First-principles data

RuO3 + F channel of gas-phase RuO3F dissociation by CCSD(T)//ωB97X-D3(BJ) (remark: not checked against measurements; some of this molecule's thresholds have a large triples correction) -> bond dissociation energy (BDE) at 0 K 2.77 eV
the gas-phase dissociation MgCl(OEt) → MgCl + OEt by r²SCAN-D4//ωB97X-D3(BJ) (remark: not checked against measurements; a structure keeps a stray imaginary mode) -> bond dissociation energy (BDE) at 0 K 3.74 eV